| formula | symmetry | theory | result |
|---|---|---|---|
| trigonal Cu2F9KRb3 | P-3m1, No. 164 | r2SCAN shifted to the HSE06 gap | refractive index at 589 nm 1.22 |
| BaFe2CmO5 | P4/mmm | r2SCAN+U shifted to the HSE06 gap | refractive index at 589 nm 1.90 |
| monoclinic Li3O6Ru2 | C2/m, No. 12 | r2SCAN shifted to the HSE06 gap | refractive index at 589 nm 2.18 |
| triclinic Li5Ni3O10Sn2 | P-1, No. 2 | r2SCAN+U shifted to the HSE06 gap | refractive index at 589 nm 1.66 |
| trigonal AtO6RhSr | P312, No. 149 | r2SCAN shifted to the HSE06 gap | refractive index at 589 nm 1.86 |
| cubic Ba2NpO6V | Fm-3m, No. 225 | r2SCAN shifted to the HSE06 gap | refractive index at 589 nm 3.85 |
| triclinic AuBr8Fe2Rb | P-1, No. 2 | r2SCAN+U+rVV10 shifted to the HSE06 gap | refractive index at 589 nm (at 36° from c) 2.18; refractive index at 589 nm (at 27° from b) 2.19; refractive index at 589 nm (at 14° from a) 2.35 |
| monoclinic K2O6OsTl2 | C2/m, No. 12 | r2SCAN shifted to the HSE06 gap | refractive index at 589 nm 2.17 |
| K2TcN3 | Cmcm | r2SCAN shifted to the HSE06 gap | refractive index at 589 nm 2.29 |
| triclinic As2C4F16N2S6 | P-1, No. 2 | r2SCAN+rVV10 shifted to the HSE06 gap | refractive index at 589 nm 1.31 |
| monoclinic palladium(III) chloride (PdCl3) | C2/c, No. 15 | r2SCAN shifted to the HSE06 gap | refractive index at 589 nm 2.90 |
| Ca3TaN3 | Cmcm | r2SCAN shifted to the HSE06 gap | refractive index at 589 nm 2.13 |